DFT results

YCuAs₂ (P4/nmm, tetragonal), (100) surface plane, film thickness 3.9 Å; DFT-PBEsol (remark: doubtful); density of states within about 0.2 eV of the Fermi energy: 0.211 states/eV per atom
BeZn₄SeTe₄ (Cm, monoclinic), substitutional Sb impurity at the Zn site (site 4 of 4), 1-in-12 replacement; revPBE (remark: doubtful: the moment doesn't fit the electron count, so bands are partly filled on this k-mesh); net spin magnetization integrated over the cell: 0.504 μB; largest atomic spin magnetic moment: 0.101 μB
ordered W₀.₅Mo₀.₅Ge₀.₅Si₁.₅ (Cm, monoclinic), substitutional Ga impurity at the Ge site, x_Ga = 16.7%; DFT (LDA); density of states within about 0.4 eV of the Fermi energy: 0.198 states/eV per atom
cadmium(II) selenide (CdSe) (Fm3̄m, cubic); DFT (LDA); calculated Eg: 0.0 eV; vs lab value: CdSe (phase not stated): band gap = 1.7 eV (bulk macrocrystals)